Computed values

* Ti₂WSi₂Ge₄ [C2, No. 5]: r²SCAN shortest W–X distance (X in the first shell) 2.604 Å, longest W–X distance (X = first-shell neighbor) 2.800 Å